Crystal, Symmetry, Case, Method, γ_surf [J/m²]
InSb₃O₆, "P2₁/c, #14", (010) face, r²SCAN+rVV10, 0.60
LaOsGe₃, "I4mm, #107", (105) face, r²SCAN+rVV10, 1.56